Relaxed structures from a DFT study of these cases:
- an O vacancy with added H near the interface of HfO2 on Ge(001)
- an O vacancy near the interface of HfO2 on Ge(001)

They can include metastable forms and reference structures, such as a clean host or a free molecule. Learned potentials proposed many of the starting structures, and made any amorphous part.

A periodic cell (Ge88H5Hf37O85, charge +1), relaxed in r2SCAN:
215
Lattice="11.3521 0 0 0 11.3521 0 -0.0988 -0.4446 27.7928" pbc="T T T"
Ge 10.984 8.864 0.431
Ge 0.363 2.521 0.463
Ge 5.787 7.994 0.537
Ge 2.627 0.093 0.599
Ge 3.266 5.064 0.622
Ge 8.069 5.558 0.582
Ge 8.652 0.072 0.694
Ge 5.079 3.298 0.678
Ge 9.745 7.095 1.676
Ge 7.005 9.856 1.719
Ge 4.149 1.439 1.938
Ge 1.427 4.171 1.928
Ge 1.232 9.96 1.944
Ge 10.037 1.494 2.029
Ge 4.121 6.946 1.957
Ge 6.862 4.149 2.102
Ge 11.232 5.674 3.141
Ge 8.413 8.489 3.245
Ge 5.602 11.286 3.206
Ge 2.696 8.476 3.261
Ge 2.73 2.766 3.44
Ge 8.453 2.809 3.371
Ge 11.288 -0.016 3.478
Ge 5.559 5.672 3.487
Ge 7.019 1.319 4.697
Ge 9.86 4.304 4.707
Ge 1.286 7.039 4.662
Ge 4.161 9.911 4.671
Ge 4.136 4.214 4.827
Ge 7.016 7.131 4.766
Ge 9.802 9.876 4.751
Ge 1.343 1.402 4.868
Ge 5.61 2.768 6.126
Ge 8.44 5.702 6.146
Ge 11.255 8.456 6.115
Ge 2.792 -0.032 6.172
Ge 8.407 -0.045 6.167
Ge 11.249 2.866 6.178
Ge 2.697 5.669 6.156
Ge 5.574 8.532 6.15
Ge 7.01 4.232 7.51
Ge 1.321 9.904 7.513
Ge 4.213 1.386 7.593
Ge 9.818 1.412 7.564
Ge 1.328 4.258 7.609
Ge 4.122 7.121 7.552
Ge 9.862 7.075 7.59
Ge 6.995 9.923 7.602
Ge 11.274 -0.029 8.938
Ge 5.554 5.646 8.896
Ge 5.603 -0.017 9.035
Ge 2.783 2.822 8.983
Ge 8.416 2.855 8.967
Ge 11.259 5.661 9.018
Ge 8.465 8.532 8.987
Ge 2.722 8.569 8.98
Ge 6.987 7.073 10.268
Ge 1.338 1.384 10.351
Ge 7.023 1.432 10.405
Ge 9.859 4.21 10.418
Ge 4.176 4.277 10.403
Ge 1.3 7.159 10.371
Ge 9.886 9.954 10.447
Ge 4.115 9.993 10.456
Ge 2.647 5.688 11.724
Ge 8.414 5.717 11.701
Ge 5.561 8.451 11.685
Ge 8.506 0.09 11.837
Ge 11.301 2.737 11.797
Ge 5.612 2.843 11.824
Ge 2.717 0.115 11.935
Ge 11.306 8.535 11.907
Ge 6.97 9.963 13.003
Ge 7.21 4.144 13.133
Ge 1.335 4.221 13.144
Ge 4.134 7.028 13.108
Ge 9.834 7.05 13.22
Ge 9.982 1.335 13.401
Ge 4.176 1.595 13.415
Ge 1.373 9.968 13.369
Ge 5.756 5.648 14.283
Ge 10.782 5.148 14.352
Ge 8.122 8.357 14.394
Ge 5.504 -0.142 14.455
Ge 9.099 3.317 14.535
Ge 3.15 8.738 14.547
O 6.766 7.155 14.699
O 3.73 2.638 14.787
Ge 0.148 0.037 14.952
O 4.423 9.94 15.227
H 1.116 1.179 15.41
Ge 2.135 3.429 15.402
H 6.397 0.417 15.584
H 11.216 5.454 15.777
O 5.734 5.252 16.037
O 2.779 8.122 16.14
O 8.74 2.965 16.241
O 2.97 4.987 16.195
O 8.079 8.697 16.159
O 10.938 10.572 16.423
O 8.575 5.825 16.719
Hf 6.771 6.998 16.818
O 0.248 7.61 16.966
O 5.129 7.891 17.321
O 2.308 10.511 17.259
O 4.47 0.594 17.437
O 5.971 2.929 17.363
Hf 2.053 6.614 17.37
Hf 4.296 9.672 17.448
Hf 7.741 4.096 17.561
Hf 4.416 4.307 17.62
O 8.409 0.385 17.669
O 6.278 10.279 17.697
Hf 0.602 9.434 17.84
O 2.73 3.015 17.935
Hf 6.41 1.029 17.996
O 0.542 5.38 17.983
Hf 8.293 9.707 17.972
Hf 2.632 0.97 18.136
Hf 10.073 6.693 18.167
O 6.166 5.449 18.393
O 7.804 7.657 18.521
O 10.048 8.81 18.46
O 0.588 1.432 18.607
O 3.418 5.734 18.665
Hf 9.796 1.491 18.75
O 2.044 8.097 18.821
O 10.432 3.466 18.905
O 8.029 2.608 19.014
Hf 1.046 3.687 19.053
O 8.606 5.217 19.076
O 4.139 9.785 19.508
O 10.164 -0.231 19.724
O 1.178 10.288 19.677
O 4.486 3.625 19.824
O 5.867 0.808 19.875
O 7.672 10.072 19.928
O 3.048 0.978 20.021
Hf 6.993 6.435 19.965
O 10.508 6.672 20.074
Hf 9.197 3.949 20.58
O 1.567 4.99 20.551
O 6.042 8.097 20.568
Hf 3.549 5.324 20.699
Hf 2.495 9.021 20.681
Hf 5.755 10.173 20.733
Hf 0.683 0.619 20.762
O 1.185 2.595 20.845
O 10 1.918 20.864
Hf 4.6 1.994 21.002
O 3.37 7.232 21.305
Hf 9.145 10.245 21.251
O 8.024 5.491 21.414
O 5.499 5.729 21.449
O 10.629 4.557 21.809
Hf 10.848 6.74 22.012
O 0.826 8.379 22.047
O 9.361 8.405 22.025
O 4.104 9.492 22.043
O 1.885 10.844 22.073
O 8.137 3.109 22.187
O 10.743 -0.207 22.308
O 8.137 0.201 22.337
O 5.385 0.28 22.289
Hf 1.135 3.91 22.442
Hf 5.124 7.672 22.4
O 3.297 1.753 22.534
O 3.168 4.34 22.453
O 5.444 3.136 22.562
O 6.733 9.26 22.715
Hf 6.805 4.565 22.786
Hf 9.544 1.8 22.898
Hf 3.554 -0.12 23.338
O 0.209 2.162 23.334
O 0.916 5.841 23.314
O 6.727 6.685 23.457
Hf 0.556 9.837 23.457
O 9.542 6.387 23.574
Hf 8.3 8.095 23.826
Hf 6.714 -0.2 23.914
Hf 3.884 3.171 24.004
O 4.562 7.506 24.335
O 2.336 9.889 24.37
O 9.41 3.268 24.535
O 1.872 3.684 24.533
O 10.252 9.068 24.467
O 8.845 0.84 24.606
O 4.925 10.413 24.65
O 6.398 1.648 24.837
O 7.268 4.488 24.782
O 3.015 1.363 24.928
O 4.763 4.759 24.865
O 0.091 -0.025 25.032
O 7.853 9.785 25.002
Hf 1.054 1.793 25.188
Hf 9.288 5.282 25.229
Hf 1.495 5.729 25.319
Hf 5.962 6.279 25.382
O 8.055 6.921 25.596
Hf 3.611 8.869 25.605
Hf 9.615 10.619 25.631
Hf 7.981 2.428 25.701
O 2.133 7.537 25.701
O 11.047 5.649 26.033
O 11.191 2.553 26.623
O 5.15 7.82 26.677
O 2.579 4.921 26.824
H 0.148 8.038 26.884
O 8.379 0.633 27.011
O 8.516 4.101 27.011
H 5.511 2.479 27.066
O 3.326 9.969 27.253
O 1.47 0.874 27.549
O 6.562 6.046 27.644
O 9.77 9.825 27.596

A periodic cell (Ge88H5Hf37O85, charge +1), relaxed in r2SCAN:
215
Lattice="11.3521 0 0 0 11.3521 0 -0.0988 -0.4446 27.7928" pbc="T T T"
Ge 0.287 2.414 0.482
Ge 8.115 5.494 0.539
Ge 5.837 7.928 0.515
Ge 11.096 8.696 0.467
Ge 2.594 0.042 0.609
Ge 5.07 3.183 0.626
Ge 3.262 4.942 0.645
Ge 8.801 11.2 0.698
Ge 9.795 6.974 1.681
Ge 7.055 9.748 1.716
Ge 4.159 1.343 1.923
Ge 1.413 4.049 1.935
Ge 4.157 6.852 1.913
Ge 6.884 4.043 2.014
Ge 1.276 9.859 1.972
Ge 10.052 1.349 2.079
Ge 11.249 5.556 3.151
Ge 8.45 8.367 3.236
Ge 5.624 11.186 3.176
Ge 8.445 2.701 3.337
Ge 2.745 8.369 3.25
Ge 2.725 2.628 3.433
Ge 5.592 5.554 3.431
Ge 11.33 11.213 3.508
Ge 1.317 6.931 4.639
Ge 7.024 1.219 4.672
Ge 9.868 4.178 4.69
Ge 7.044 7.004 4.74
Ge 4.203 9.797 4.657
Ge 9.828 9.758 4.74
Ge 4.156 4.095 4.764
Ge 1.373 1.267 4.896
Ge 5.612 2.662 6.095
Ge 2.732 5.542 6.099
Ge 8.46 5.581 6.134
Ge 11.278 8.335 6.093
Ge 5.607 8.41 6.126
Ge 8.425 11.199 6.12
Ge 11.26 2.744 6.161
Ge 2.826 11.174 6.186
Ge 9.825 1.29 7.534
Ge 7.011 4.122 7.487
Ge 4.156 6.964 7.499
Ge 1.348 9.736 7.519
Ge 4.232 1.28 7.573
Ge 1.354 4.151 7.555
Ge 9.884 6.972 7.572
Ge 7.035 9.816 7.555
Ge 2.793 2.731 8.945
Ge 8.409 2.738 8.924
Ge 5.583 5.544 8.898
Ge 11.277 11.188 8.89
Ge 5.643 -0.132 8.976
Ge 11.3 5.551 8.97
Ge 2.743 8.329 8.954
Ge 8.476 8.426 8.966
Ge 1.342 1.264 10.259
Ge 9.852 4.138 10.324
Ge 7.009 6.984 10.284
Ge 4.192 9.762 10.298
Ge 7.027 1.332 10.372
Ge 4.184 4.18 10.393
Ge 1.337 6.944 10.43
Ge 9.905 9.831 10.425
Ge 2.788 -0.14 11.635
Ge 11.242 2.633 11.658
Ge 8.471 5.648 11.689
Ge 5.58 8.34 11.727
Ge 8.499 -0.015 11.782
Ge 5.605 2.75 11.787
Ge 2.72 5.517 11.874
Ge -0.025 8.389 11.873
Ge 7 9.896 13.016
Ge 4.089 1.321 13.107
Ge 7.206 4.099 13.086
Ge 1.236 4.005 13.151
Ge 1.467 9.849 13.18
Ge 9.94 1.298 13.299
Ge 4.164 6.967 13.257
Ge 9.885 6.961 13.279
Ge 2.063 2.002 14.321
Ge 5.922 5.694 14.336
Ge 5.488 -0.15 14.393
Ge 10.8 5.025 14.438
Ge 9.054 3.269 14.493
Ge 8.241 8.412 14.478
Ge 0.333 0.121 14.594
Ge 3.18 8.798 14.602
O 6.811 7.279 14.707
O 4.343 10.084 15.251
H 6.279 0.547 15.514
H 11.274 5.281 15.858
O 2.437 2.388 16.066
O 5.973 5.301 16.08
O 8.608 3.096 16.201
O 2.591 8.45 16.188
O 8.106 8.902 16.21
O 11.237 10.922 16.19
H 2.295 3.328 16.275
O 3.133 5.536 16.476
O 8.568 6.033 16.668
Hf 6.699 7.231 16.849
O 0.074 7.974 17.043
O 5.075 8.201 17.182
Hf 7.555 4.282 17.419
Hf 1.972 6.953 17.436
O 8.177 0.621 17.547
O 4.448 0.73 17.507
O 5.752 3.158 17.527
Hf 4.207 9.953 17.634
O 2.256 10.76 17.55
Hf 4.221 4.627 17.847
O 0.419 5.672 17.844
Hf 0.443 9.812 17.911
Hf 6.345 1.281 18.134
Hf 2.53 1.353 18.098
Hf 9.978 6.765 18.148
Hf 8.236 9.942 18.105
O 2.486 3.44 18.243
O 6.253 10.44 18.2
O 5.912 5.795 18.43
O 7.735 7.846 18.514
Hf 9.808 1.596 18.63
O 10.05 10.891 18.62
O 0.577 1.334 18.7
O 2.024 8.444 18.847
O 8.039 2.789 18.924
O 10.514 3.553 18.911
O 8.371 5.342 18.944
O 2.99 5.872 18.996
O 10.072 8.605 19.031
Hf 0.978 4.333 19.291
O 4.135 9.987 19.64
O 5.89 1.046 20.033
O 2.949 1.155 20.04
Hf 6.911 6.614 19.971
O 0.718 10.334 19.994
O 4.379 3.834 20.053
O 10.394 6.08 20.05
O 8.018 10.266 20.155
Hf 9.159 4.162 20.43
O 6.057 8.299 20.553
O 10.066 1.538 20.66
Hf 2.523 9.209 20.724
Hf 9.946 9.867 20.683
O 1.241 2.942 20.816
Hf 5.959 10.36 20.79
Hf 0.906 0.937 20.925
O 1.362 5.458 20.99
Hf 3.47 5.511 20.971
Hf 4.53 2.134 21.125
O 7.985 5.612 21.334
O 3.374 7.46 21.383
O 5.455 5.897 21.483
O 9.417 8.307 21.829
O 10.518 4.353 21.925
O 0.768 8.346 21.925
O 8.105 3.172 21.963
Hf 10.925 6.618 21.951
O 4.21 9.67 22.064
O 1.963 10.881 22.092
O 10.764 10.978 22.223
O 5.37 0.444 22.404
Hf 5.174 7.879 22.438
O 8.068 0.423 22.579
O 3.197 1.842 22.6
Hf 1.023 3.938 22.601
Hf 9.445 1.759 22.726
O 5.363 3.246 22.731
O 3.062 4.492 22.67
Hf 6.836 4.619 22.714
O 6.737 9.369 22.729
O 0.321 1.937 23.103
Hf 3.59 -0.086 23.41
O 6.762 6.825 23.381
Hf 0.611 9.761 23.401
O 0.764 5.83 23.504
O 9.545 6.409 23.468
Hf 8.374 8.176 23.681
Hf 6.734 -0.144 23.972
Hf 3.774 3.288 24.133
O 2.464 9.675 24.207
O 4.568 7.5 24.324
O 9.475 3.37 24.418
O 10.338 8.955 24.383
O 1.67 3.634 24.631
O 7.264 4.705 24.644
O 9.608 0.91 24.678
O 4.921 10.479 24.749
O 8.023 9.885 24.917
O 2.902 1.372 24.977
O 0.399 -0.308 25.084
O 6.958 1.566 25.066
Hf 0.913 1.664 25.101
O 4.704 4.777 25.072
Hf 9.252 5.363 25.133
Hf 6.018 6.325 25.314
Hf 1.39 5.697 25.461
O 8.092 7.046 25.515
Hf 3.611 8.819 25.622
Hf 9.813 10.492 25.613
O 2.173 7.452 25.837
Hf 8.599 2.255 25.859
O 10.939 5.683 26.151
O 10.943 2.302 26.632
O 5.214 7.835 26.673
O 8.57 4.096 26.941
O 2.432 4.737 26.899
O 8.651 0.42 27.027
H 5.436 2.334 27.014
H 0.359 7.898 26.968
O 3.259 9.954 27.223
O 1.415 0.819 27.591
O 6.653 6.032 27.606
O 9.898 9.619 27.602

A periodic cell (Ge88H5Hf37O85, charge +1), relaxed in r2SCAN:
215
Lattice="11.3521 0 0 0 11.3521 0 -0.0988 -0.4446 27.7928" pbc="T T T"
Ge 0.304 2.418 0.491
Ge 5.852 7.916 0.535
Ge 11.102 8.7 0.48
Ge 2.608 0.045 0.63
Ge 5.082 3.19 0.624
Ge 3.267 4.949 0.618
Ge 8.129 5.489 0.553
Ge 8.802 11.216 0.716
Ge 9.802 6.981 1.693
Ge 7.062 9.753 1.724
Ge 4.175 1.354 1.929
Ge 1.427 4.064 1.93
Ge 4.157 6.851 1.916
Ge 6.894 4.042 2.023
Ge 1.286 9.862 1.981
Ge 10.063 1.362 2.087
Ge 11.263 5.567 3.157
Ge 8.461 8.378 3.244
Ge 5.636 11.196 3.185
Ge 8.457 2.71 3.349
Ge 2.755 8.375 3.259
Ge 2.743 2.646 3.431
Ge 5.6 5.559 3.431
Ge -0.01 11.223 3.51
Ge 1.328 6.941 4.65
Ge 7.038 1.227 4.682
Ge 9.881 4.192 4.696
Ge 7.051 7.012 4.74
Ge 4.212 9.808 4.663
Ge 9.843 9.771 4.741
Ge 4.171 4.104 4.77
Ge 1.387 1.283 4.89
Ge 5.629 2.677 6.104
Ge 2.748 5.55 6.102
Ge 8.471 5.597 6.138
Ge 5.619 8.421 6.126
Ge 11.29 8.355 6.1
Ge 8.445 11.21 6.123
Ge 11.278 2.756 6.161
Ge 2.835 11.193 6.187
Ge 9.843 1.307 7.533
Ge 7.027 4.139 7.498
Ge 4.17 6.974 7.498
Ge 1.359 9.759 7.527
Ge 7.053 9.825 7.549
Ge 4.241 1.299 7.573
Ge 1.369 4.162 7.559
Ge 9.891 6.994 7.572
Ge 11.288 -0.139 8.901
Ge 8.439 2.757 8.928
Ge 5.595 5.563 8.908
Ge 2.759 8.343 8.946
Ge 5.666 -0.114 8.956
Ge 2.81 2.748 8.957
Ge 11.316 5.576 8.957
Ge 8.479 8.438 8.976
Ge 1.359 1.282 10.274
Ge 9.883 4.17 10.321
Ge 7.018 6.996 10.308
Ge 4.231 9.768 10.269
Ge 7.042 1.349 10.354
Ge 4.197 4.204 10.409
Ge 1.351 6.96 10.422
Ge 9.907 9.85 10.427
Ge 2.839 -0.143 11.599
Ge 11.293 2.705 11.667
Ge 8.491 5.657 11.7
Ge 5.585 8.367 11.744
Ge 8.486 -0.002 11.781
Ge 5.635 2.761 11.775
Ge 2.723 5.549 11.887
Ge -0.022 8.398 11.857
Ge 6.987 9.925 13.049
Ge 4.099 1.343 13.062
Ge 7.221 4.111 13.098
Ge 1.512 9.836 13.126
Ge 9.919 1.378 13.234
Ge 1.268 4.058 13.212
Ge 4.147 7.013 13.278
Ge 9.895 6.987 13.285
Ge 0.447 0.275 14.312
Ge 5.912 5.719 14.304
Ge 5.444 -0.127 14.405
Ge 2.186 2.103 14.393
Ge 9.076 3.315 14.536
Ge 10.82 5.077 14.477
Ge 8.251 8.434 14.484
O 6.856 7.262 14.71
Ge 3.132 8.802 14.688
O 4.272 10.129 15.265
H 6.233 0.556 15.533
H 11.271 5.352 15.901
O -0.054 10.837 15.906
O 2.643 2.184 16.044
O 5.912 5.309 16.043
O 8.648 3.081 16.241
O 8.137 8.902 16.227
H 10.514 -0.085 16.279
O 2.554 8.494 16.306
O 3.054 5.62 16.377
O 8.564 6.005 16.719
Hf 6.72 7.214 16.846
O -0.006 7.927 17.099
O 5.139 8.268 17.116
O 8.099 0.602 17.543
O 4.455 0.673 17.527
O 5.747 3.148 17.466
Hf 7.538 4.254 17.456
Hf 1.93 6.887 17.488
Hf 4.191 9.966 17.641
O 2.183 10.763 17.609
Hf 4.205 4.666 17.661
Hf 2.498 1.405 17.906
O 0.388 5.64 18.01
Hf 0.465 9.71 17.997
Hf 8.253 9.938 18.129
Hf 6.312 1.293 18.159
O 2.606 3.482 18.23
Hf 9.912 6.809 18.234
O 10.147 10.966 18.17
O 0.505 1.77 18.349
O 6.233 10.4 18.349
O 5.935 5.779 18.36
O 7.766 7.822 18.537
Hf 9.753 1.611 18.632
O 7.94 2.741 18.94
O 3.237 6.03 18.878
O 10.297 3.585 18.993
O 8.301 5.322 19
O 1.861 8.395 18.962
Hf 0.894 3.996 19.142
O 10.034 8.752 19.097
O 4.061 9.92 19.641
O 2.849 1.157 19.977
Hf 6.849 6.569 19.969
O 0.607 10.452 20.014
O 5.822 1.032 20.051
O 4.4 3.81 20.056
O 10.211 6.241 20.148
O 8.048 10.354 20.143
Hf 9.087 4.219 20.525
O 10.103 1.268 20.624
O 6.058 8.281 20.557
Hf 5.901 10.33 20.72
O 1.108 2.861 20.822
O 1.358 5.307 20.77
Hf 3.42 5.476 20.847
Hf 2.498 9.14 20.791
Hf 9.906 9.977 20.812
Hf 0.993 0.879 21.08
Hf 4.429 2.104 21.063
O 7.882 5.603 21.399
O 3.331 7.41 21.426
O 5.402 5.875 21.481
O 10.494 4.418 21.944
O 0.765 8.347 21.946
O 9.428 8.406 21.931
O 8.106 3.128 22.008
Hf 10.881 6.665 21.981
O 4.221 9.63 22.063
O 1.992 10.777 22.139
O 5.366 0.407 22.411
Hf 5.159 7.827 22.448
O 10.816 10.951 22.388
O 3.091 1.764 22.547
Hf 1.008 3.957 22.544
O 8.146 0.312 22.581
O 3.039 4.432 22.578
Hf 9.463 1.697 22.746
O 5.313 3.158 22.723
Hf 6.753 4.56 22.752
O 6.734 9.307 22.772
O 0.312 1.93 23.092
Hf 3.606 -0.118 23.43
O 0.821 5.866 23.434
O 6.735 6.777 23.412
O 9.529 6.422 23.487
Hf 0.621 9.688 23.502
Hf 8.338 8.171 23.734
Hf 6.728 -0.183 23.944
Hf 3.731 3.266 24.08
O 4.562 7.494 24.346
O 2.489 9.665 24.259
O 9.503 3.367 24.429
O 10.352 8.909 24.485
O 1.641 3.64 24.586
O 9.656 0.921 24.699
O 7.258 4.656 24.666
O 4.936 10.466 24.778
O 8.033 9.888 24.946
O 2.895 1.381 24.958
O 7.005 1.541 25.009
O 4.69 4.759 24.984
O 0.419 -0.32 25.134
Hf 0.893 1.666 25.094
Hf 9.243 5.345 25.137
Hf 6.004 6.297 25.326
Hf 1.405 5.7 25.42
O 8.064 7.018 25.54
Hf 9.82 10.49 25.646
Hf 3.632 8.807 25.662
O 2.167 7.455 25.841
Hf 8.603 2.257 25.857
O 10.956 5.677 26.103
O 10.962 2.308 26.642
O 5.222 7.807 26.691
O 2.459 4.74 26.858
O 8.654 0.432 27.039
H 5.457 2.341 27.013
O 8.587 4.095 26.95
H 0.347 7.893 26.974
O 3.286 9.946 27.26
O 1.434 0.822 27.611
O 6.651 6.008 27.628
O 9.902 9.629 27.628

A periodic cell (Ge88H5Hf37O85, charge +1), relaxed in r2SCAN:
215
Lattice="11.3521 0 0 0 11.3521 0 -0.0988 -0.4446 27.7928" pbc="T T T"
Ge 0.283 2.415 0.482
Ge 8.114 5.495 0.537
Ge 5.837 7.926 0.516
Ge 11.091 8.695 0.469
Ge 2.591 0.047 0.609
Ge 5.065 3.183 0.625
Ge 3.259 4.943 0.647
Ge 8.796 11.202 0.699
Ge 9.791 6.975 1.684
Ge 7.051 9.748 1.718
Ge 4.155 1.345 1.925
Ge 1.409 4.05 1.936
Ge 4.155 6.852 1.914
Ge 6.882 4.043 2.01
Ge 1.274 9.86 1.969
Ge 10.049 1.349 2.08
Ge 11.244 5.557 3.154
Ge 2.741 8.37 3.25
Ge 8.446 8.367 3.238
Ge 5.619 11.186 3.179
Ge 8.44 2.702 3.336
Ge 2.722 2.627 3.434
Ge 5.59 5.552 3.43
Ge 11.327 11.21 3.507
Ge 1.314 6.933 4.639
Ge 7.02 1.22 4.672
Ge 9.862 4.178 4.691
Ge 7.039 7.002 4.741
Ge 4.196 9.797 4.659
Ge 9.825 9.757 4.741
Ge 4.154 4.094 4.765
Ge 1.368 1.266 4.895
Ge 5.61 2.662 6.1
Ge 2.727 5.54 6.096
Ge 8.454 5.58 6.138
Ge 11.273 8.334 6.098
Ge 5.601 8.408 6.124
Ge 8.422 11.199 6.118
Ge 11.254 2.741 6.16
Ge 2.817 11.174 6.189
Ge 9.818 1.29 7.534
Ge 7.008 4.121 7.497
Ge 4.15 6.961 7.496
Ge 1.339 9.738 7.527
Ge 7.03 9.814 7.548
Ge 4.223 1.28 7.573
Ge 1.348 4.148 7.551
Ge 9.879 6.968 7.575
Ge 2.785 2.732 8.947
Ge 8.412 2.738 8.934
Ge 5.571 5.542 8.901
Ge 11.266 11.193 8.896
Ge 5.638 -0.135 8.967
Ge 11.295 5.542 8.97
Ge 2.737 8.322 8.951
Ge 8.467 8.425 8.963
Ge 1.334 1.268 10.264
Ge 9.866 4.126 10.344
Ge 7.004 6.98 10.283
Ge 4.191 9.756 10.287
Ge 7.014 1.331 10.365
Ge 4.172 4.18 10.402
Ge 1.333 6.931 10.427
Ge 9.888 9.831 10.425
Ge 2.792 -0.14 11.612
Ge 11.266 2.638 11.699
Ge 8.466 5.642 11.685
Ge 5.575 8.339 11.724
Ge 8.471 -0.017 11.784
Ge 5.589 2.737 11.785
Ge 2.7 5.506 11.891
Ge -0.034 8.381 11.852
Ge 6.962 9.907 13.031
Ge 4.041 1.339 13.099
Ge 7.196 4.091 13.078
Ge 1.456 9.85 13.136
Ge 1.252 4 13.227
Ge 9.908 1.298 13.297
Ge 4.158 6.969 13.251
Ge 9.877 6.967 13.267
Ge 5.919 5.696 14.322
Ge 5.428 -0.137 14.392
Ge 2.067 1.995 14.434
Ge 10.789 5.043 14.441
Ge 0.323 0.125 14.543
Ge 9.05 3.279 14.492
Ge 8.241 8.428 14.463
Ge 3.147 8.79 14.584
O 6.832 7.267 14.704
O 4.263 10.114 15.274
H 6.227 0.539 15.523
H 11.228 5.308 15.868
O 2.481 2.031 16.109
O 5.974 5.296 16.071
O 2.477 8.448 16.138
O 8.611 3.093 16.206
O 8.121 8.901 16.212
O 0.025 10.834 16.161
O 3.173 5.644 16.442
H 2.113 10.807 16.511
O 8.563 6.022 16.672
Hf 6.729 7.218 16.834
O -0.002 7.942 17.029
O 5.103 8.22 17.128
Hf 7.551 4.273 17.414
Hf 1.956 6.953 17.42
O 5.758 3.168 17.533
O 2.283 10.737 17.463
O 8.189 0.617 17.552
O 4.484 0.734 17.586
Hf 4.363 9.973 17.668
Hf 4.21 4.667 17.777
O 0.41 5.678 17.854
Hf 0.363 9.724 17.936
Hf 2.547 1.495 18.033
Hf 8.267 9.936 18.107
Hf 6.375 1.313 18.167
O 2.5 3.502 18.249
Hf 9.954 6.754 18.154
O 6.292 10.437 18.223
O 5.904 5.818 18.413
O 7.756 7.839 18.515
Hf 9.826 1.605 18.629
O 10.068 10.897 18.588
O 0.611 1.361 18.679
O 1.948 8.454 18.84
O 8.037 2.777 18.928
O 10.501 3.56 18.923
O 8.352 5.329 18.949
O 3.017 5.906 18.971
O 10.08 8.627 19.031
Hf 0.966 4.34 19.288
O 4.117 9.963 19.631
O 2.955 1.161 20.041
Hf 6.899 6.611 19.968
O 0.718 10.35 19.986
O 5.913 1.035 20.061
O 4.39 3.829 20.059
O 10.371 6.098 20.057
O 8.036 10.273 20.156
Hf 9.149 4.167 20.443
O 6.063 8.307 20.549
O 10.08 1.5 20.648
Hf 2.511 9.201 20.731
Hf 9.952 9.903 20.712
O 1.242 2.955 20.814
Hf 5.988 10.365 20.836
Hf 0.965 0.946 20.901
Hf 3.476 5.502 20.947
O 1.362 5.471 20.972
Hf 4.519 2.126 21.113
O 7.972 5.612 21.336
O 3.373 7.457 21.375
O 5.45 5.901 21.479
O 9.428 8.329 21.833
O 10.523 4.361 21.919
O 0.773 8.354 21.925
O 8.113 3.165 21.968
Hf 10.931 6.626 21.951
O 4.21 9.67 22.061
O 1.97 10.871 22.089
O 10.766 10.981 22.253
O 5.373 0.444 22.424
Hf 5.166 7.875 22.435
O 8.066 0.412 22.57
O 3.19 1.84 22.6
Hf 1.025 3.943 22.601
Hf 9.457 1.74 22.724
O 5.361 3.239 22.733
O 3.062 4.492 22.656
Hf 6.83 4.61 22.717
O 6.736 9.377 22.721
O 0.324 1.946 23.112
Hf 3.593 -0.084 23.416
O 6.762 6.832 23.377
Hf 0.615 9.762 23.416
O 0.77 5.836 23.497
O 9.548 6.414 23.461
Hf 8.377 8.176 23.682
Hf 6.737 -0.134 23.988
Hf 3.777 3.292 24.125
O 2.468 9.683 24.216
O 4.569 7.506 24.322
O 9.481 3.37 24.416
O 10.344 8.951 24.393
O 1.676 3.641 24.63
O 7.267 4.707 24.641
O 9.595 0.904 24.672
O 4.928 10.48 24.754
O 8.024 9.882 24.916
O 2.911 1.377 24.98
O 0.397 -0.3 25.088
O 6.958 1.576 25.069
Hf 0.923 1.671 25.106
O 4.707 4.785 25.059
Hf 9.257 5.363 25.128
Hf 6.021 6.33 25.311
Hf 1.396 5.702 25.46
O 8.096 7.047 25.509
Hf 3.616 8.822 25.629
Hf 9.813 10.492 25.617
O 2.175 7.458 25.835
Hf 8.606 2.259 25.86
O 10.942 5.683 26.143
O 10.939 2.301 26.629
O 5.216 7.836 26.672
O 8.573 4.101 26.935
O 2.434 4.745 26.898
O 8.649 0.42 27.025
H 5.426 2.336 27.011
H 0.345 7.896 26.966
O 3.26 9.96 27.223
O 1.417 0.827 27.586
O 6.654 6.034 27.599
O 9.893 9.62 27.603
